Calculated properties

Cu on Se's site in free-standing monolayer 2H-MoSe2 by rev-vdW-DF2 (remark: not checked against measurements) -> formation energy when neutral (from fcc Cu and solid Se) 3.26 eV
gas-phase reaction Si(OMe)3(O2CH) → Si(OMe)3 + O2CH by ωB97M-V//PBE0-D3(BJ) (remark: not checked against measurements) -> bond dissociation enthalpy (BDE) at 298 K 544.5 kJ/mol, Gibbs free energy change of the reaction at 298 K and 1 bar 491 kJ/mol, Gibbs free energy change of the reaction at 500 K and 1 bar 454 kJ/mol, Gibbs free energy change of the reaction at 700 K and 1 bar 416 kJ/mol
OH/H-terminated Si(100)-(2×1) (one of each per dimer, all OH on the same side of the dimer row), C atom (in C4H8O; bonded to 3 H and C) of reacted butanal (inserted into a surface Si-Si bond), adsorbate coverage of 0.85 per nm² by PBEsol ΔSCF on r²SCAN+rVV10 geometries (remark: other products may be lower) -> C 1s binding energy (referenced to the vacuum level of the adsorbate-free surface, calibrated to one measured line) 289.45 eV
(100) HfF4 surface, top Hf atom (originally bonded to 6 F) carrying 3 C2H5 (the surface has 3 F fewer), periodic surface cell, 1.52 nm² in area by r²SCAN+rVV10 -> atomic charge of Hf from Bader analysis 2.54 e, Σq_Bader over the ligands -1.48 e, displacement of the Hf atom away from the surface 0.25 Å, minimum bond length of the Hf atom to the surface 2.13 Å, remaining surface coordination of the Hf atom, ligands excluded 4
gaseous MoCl2(NH2), name: amidodichloromolybdenum by binary-encounter-Bethe (BEB) theory on Hartree-Fock orbitals with an ωB97M-V threshold (remark: not checked against measurements; Hartree-Fock's electronic state may differ from DFT's) -> total ionisation cross section σ_ion for 70 eV electrons 13.1 Å², total ionisation cross section σ_ion for 100 eV electrons 12.7 Å², total ionisation cross section σ_ion for 200 eV electrons 10.1 Å², total ionisation cross section σ_ion for 500 eV electrons 5.93 Å², total ionisation cross section σ_ion for 1000 eV electrons 3.59 Å²
baddeleyite-type hafnium(IV) oxide, Ca at the Hf position, μ_tot(q = 0) = 0 μB, μ_tot(q = -1) = 1 μB, q = -1 in a metastable atomic configuration by DD-r²SCAN (remark: one charge is never the lowest (negative U); one vibration describes it poorly; such barriers missed their lab check, and real ones can be far lower) -> ΔEb for electron capture, q = 0 (classical, from potential energy curves along the configuration coordinate) 0.04 eV
near-interface Mg_In plus H in an a-HfO2/a-In3GaZn2O8 stack, within non-crystalline In3GaZn2O8, 3.2 Å from interface no. 1 by HISS (remark: one site in one model; shallow levels aren't counted) -> stable charge state at the VBM of amorphous In3GaZn2O8 2 e, charge state of lowest formation energy at the conduction band minimum of amorphous In3GaZn2O8 0.00 e
amorphous multicomponent oxide with In, Ga and Zn cations in a mole ratio of 3:1:2, Ga atom (neighbours O at 1.80, 1.81 and 1.84 Å; nearest metal Zn at 3.02 Å; 2.02 Å from the defect) at an O vacancy (charge +1; the missing O was bonded to 1 In, 1 Ga and 2 Zn; nearest metals Ga at 2.0 Å, Zn at 2.1 Å, Zn at 2.3 Å, In at 2.6 Å and Ga at 3.3 Å) by LAK on r²SCAN geometries (remark: a learned potential made the glass; this form is never the stable one in HSE06) -> s-projected atomic spin population (PAW sphere) 0.027 electrons, np↑ − np↓ within the atomic PAW sphere 0.043 electrons, spin-up minus spin-down d occupation in the atom's PAW sphere 0.011 electrons
bare W(110) surface, HfCl4 adsorbed on a full inhibitor layer of 1,2-ethanedithiol (bound by ethanedithiol → C2H4* + 2 S* + H2; 2.0 per nm²), less one molecule per cell,, 1.48 nm² of surface per supercell by transition-state theory on r²SCAN+rVV10 (remark: not checked against measurements; with estimated vibrations) -> Arrhenius E_des for intact molecular desorption at 250 °C 2.12 eV, log10 of the prefactor of molecular desorption in s⁻¹ at 250 °C 18.3, log10(k_des/s⁻¹) for molecular desorption at 150 °C -7.0, log10(k_des/s⁻¹) for molecular desorption at 250 °C -2.1, log10(k_des/s⁻¹) for molecular desorption at 350 °C 1.1
polar orthorhombic (Pca21) ZrO2 with uncompensated vacancies on 1.56% of the O sites, (111) film at -2% biaxial strain, Zr32O63 cell, single domain, axis 1 the long one and 3 along the polarization as counted from fluorite by r2SCAN (remark: not checked against measurements) -> piezoelectric tensor element e33 -2.13 C/m², piezoelectric tensor element e31 -1.38 C/m², piezoelectric tensor element e32 -2.00 C/m², piezoelectric tensor element e15 -0.16 C/m², piezoelectric tensor element e24 0.77 C/m²
wurtzite beryllium monoxide, F at the O position, most stable configuration of each charge state by DD-r²SCAN (remark: not checked against measurements) -> (+1/−1) defect level above the top of the valence band 9.24 eV, shift per unit pressure of the (+1/-1) defect level measured from the valence band edge, ET − EV 22 meV/GPa, pressure coefficient of EC − ε(+1/-1) 29 meV/GPa
hexagonal LaIr3B2 [P6/mmm, hexagonal], after r2SCAN structural relaxation by r²SCAN + Boltzmann transport with a constant mean free path (remark: not checked against measurements) -> transverse ordinary magnetoresistance Δρ/ρ0 (three-axis mean, B × mean free path = 100 T·nm) 1.4 %, transverse ordinary magnetoresistance Δρ/ρ0 (three-axis mean, B × mean free path = 1000 T·nm) 51 %, longitudinal orbital MR ratio [ρ(B) − ρ(0)]/ρ(0) at Bℓ = 100 T nm, three-axis mean 0.47 %, longitudinal orbital MR ratio [ρ(B) − ρ(0)]/ρ(0) at Bℓ = 1000 T nm, three-axis mean 8.9 %